First-principles data

splitting of chemisorbed CCHCHC into adsorbed CHCHC and adsorbed C on C54-TiSi2(111) terminated by Si / rev-vdW-DF2 (remark: this method missed its lab check; the surface itself rearranges; a much lower path may exist) / intrinsic activation energy of the surface step, from the adsorbed reactant 1.17 eV
an O vacancy near the interface of amorphous HfO2 on amorphous InGa3Zn2O8, 5.5 Å into the amorphous HfO2 from interface 2, total charge 0, reaction: the O vacancy + H2 → 2 H on its cations / HISS (remark: one path at one site in one model; the start was held apart, and is no minimum; the H2 is bound to the site; may include a change elsewhere in the stack; the path dips below its start; not checked against measurements) / EFS − EIS -2.45 eV
HfZrO4 (Pc), C on O's site next to a vacancy of O, polar orthorhombic phase, Hf and Zr in alternate (001) planes, charge -1, spin 1/2, on the O site with 1 Hf and 2 Zr at a mean 2.11 Å and the O site with 2 Hf and 2 Zr at a mean 2.19 Å, about C1 symmetry, nucleus: Zr with 6 O at 2.11 to 2.23 Å, with the most spin / DD-PBE0 on HSE06 geometries (remark: this charge is never the stable one; the isotropic part lacks core polarization) / axial hyperfine parameter b of ⁹¹Zr (defined by A∥ = a + 2b) -17.5 MHz
amorphous indium gallium zinc oxide with an atomic ratio of In:Ga:Zn = 1:1:2, In atom (bonded to 5 O and 1 H; to 6 O without the defect; 1.99 Å from the defect) at an O vacancy holding one H (charge +1; as H on metal; the missing O was bonded to 2 In and 2 Zn; nearest metals Zn at 1.8 Å, In at 2.1 Å, In at 2.3 Å, Zn at 2.5 Å and In at 3.1 Å) / LAK on r2SCAN geometries (remark: such values missed their lab check, which had only other elements; a learned potential made the glass; the sign means little, as η is near 1) / ¹¹⁵In NQCC (C_Q) -136 MHz
silicon carbide (SiC) (#186), shear displacement of 1/3[-12-10] across the (10-10) slip plane, between atomic planes 0.89 Å apart, between its closer planes / LDA on r2SCAN geometries (remark: not checked against measurements) / unstable stacking energy, atoms relaxed laterally as well as along the fault normal 3920 mJ/m²
magnesium oxide (MgO) (#225), Y on the Mg site, charge +1, no free-carrier scattering, 1e20 defects/cm³ / r2SCAN + T-matrix and Boltzmann transport (remark: this method missed its lab check on dopants that give free carriers) / lattice thermal conductivity at 300 K with defect scattering from the mass difference only 44.6 W/m·K
the gas-phase reaction BeBr2 → BeBr + Br / a collision-limit estimate on r2SCAN-D4//PBE0-D3(BJ) (remark: not checked against measurements) / log10 of the upper limit to the high-pressure-limit rate constant (s⁻¹) at 200 °C -34.2 / log10 of the upper limit to the high-pressure-limit rate constant (s⁻¹) at 300 °C -25.3 / log10 of the upper limit to the high-pressure-limit rate constant (s⁻¹) at 400 °C -19.2
F_O in amorphous In-Zn oxide (In:Zn = 1:2), at an O site originally bonded to Zn at 1.86 Å, Zn at 1.90 Å, Zn at 1.90 Å, Fermi level at the conduction band minimum, against ½F2 and ½O2 / DFT (r2SCAN) (remark: a learned potential made the glass; not checked against measurements; one site in one model; in a larger cell the conduction band may take its electrons) / defect formation energy E^f[X^q] for q = -1 1.23 eV
SiO2 (amorphous, OH coverage 4.1 nm⁻²), reaction O-H* + AlMe3 → O-AlMe2* + CH4 (first ligand exchange), 1.45 nm² cell / HSE06-D3(BJ)//r2SCAN+rVV10 with a CCSD(T) cluster correction (remark: not checked against measurements; one patch of a glass that a learned potential made) / E_ads before reaction (negative = bound) -1.13 eV / E_rxn (non-interacting reactants to non-interacting products) -2.50 eV / reaction energy from isolated reactants to adsorbed products (before desorption) -2.60 eV / desorption energy of the gas-phase product 0.10 eV
solid Ni(C12H28NP2SeTe)2 (C12H28NP2SeTe has SMILES CC(C)P(=[Se])(N=P([Te-])(C(C)C)C(C)C)C(C)C), molecular crystal, space group P-1, 1 formula unit per primitive cell / r2SCAN+rVV10//rev-vdW-DF2 (remark: the same calculation in rev-vdW-DF2 missed its lab check on differences between like compounds; melting and decomposition are ignored; a very soft mode may overstate the entropy and pressure) / log10 of the vapor pressure in Pa at 25 °C -17.9 / log10 of the vapor pressure in Pa at 300 °C 0.5 / log10 of the vapor pressure in Pa at 350 °C 2.0 / log10 of the vapor pressure in Pa at 400 °C 3.4 / sublimation temperature at 1 Torr vapor pressure 627 K
clean TiN(100), reaction AlMe3 → C3H8Al* + H* (by C-H scission, with the H going to the surface's N; AlMe3 = trimethylaluminium), 1.16 nm² cell / RPBE//r2SCAN+rVV10 (remark: not checked against measurements; the product is barely a minimum) / ΔE_rxn (separated reactants → adsorbed products) 1.04 eV
two-atom system of uncharged Na and As in free space, lowest electronic state found, classical scattering by the repulsive part of the potential, by centre-of-mass energy / scalar-relativistic r2SCAN (remark: not checked against measurements) / momentum-transfer cross section at 100 eV 2.90 Å² / momentum-transfer cross section at 300 eV 1.72 Å² / momentum-transfer cross section at 1000 eV 0.837 Å² / momentum-transfer cross section at 3000 eV 0.381 Å²